Computed values

## Ca2RbCl5 [Immm, No. 71], (100) surface, 4.2 Å thin film
PET-OMAD-S+D3(BJ) (machine-learned potential) results
surface energy σ: 0.35 J m-2

## RuB [P63/mmc], (10-10) surface, 9.8 Å film
SG4 results
remark: doubtful: it includes the strain energy of another functional's geometry
surface energy σ: 2.50 J m-2

## LiLaAg2P2 [P-3m1], (10-10) surface, 3.7 Å film
PET-OMAD-S (machine-learned potential) results
surface energy σ: 1.18 J m-2

## 2H-CuYO2, (11-20) surface, 7.0 Å thin film
HISS results
remark: doubtful: it includes the strain energy of another functional's geometry
surface energy σ: 1.08 J m-2